subsurface interstitial N under the stepped Ru(10-15) surface, the most weakly bound atom of an adsorbed layer of 4.9 N atoms/nm² (5 per cell), with the others left on the surface, most stable site 2.15 to 4.3 Å deep | r2SCAN+rVV10 on rescaled rev-vdW-DF2 geometries (remark: the same calculation in rev-vdW-DF2 missed its lab check on pure metals) | energy relative to adsorbed N: 2.65 eV
subsurface N interstitial in Si-terminated h-MoSi2(10-11), N coverage 9.8 atoms/nm² (7 per cell), most weakly bound atom at its most stable site 2.15–4.3 Å below the surface, the rest staying adsorbed | BEEF-vdW on rescaled rev-vdW-DF2 geometries (remark: the same calculation in rev-vdW-DF2 missed its lab check on pure metals; the layer reconstructs the surface, and other reconstructions may be lower; a whole plane shifted sideways, so it may depend on the slab's size) | energy relative to adsorbed N: 2.39 eV
nitrogen interstitial in the subsurface region of NiAl(100) (Al-terminated), N coverage of 1.5 atoms/nm², most favorable site 2.15 to 4.3 Å beneath the surface | RPBE on rescaled rev-vdW-DF2 geometries (remark: the same calculation in rev-vdW-DF2 missed its lab check on pure metals) | energy relative to adsorbed N: 2.71 eV
nitrogen interstitial in the subsurface region of ScSi(010) (Sc-terminated), axes c < a < b, the most weakly bound atom of an adsorbed layer of 5.2 N atoms/nm² (3 per cell), with the others left on the surface, most stable site 2.15 to 4.3 Å deep | RPBE on rescaled rev-vdW-DF2 geometries (remark: the same calculation in rev-vdW-DF2 missed its lab check on pure metals) | energy relative to adsorbed N: -0.01 eV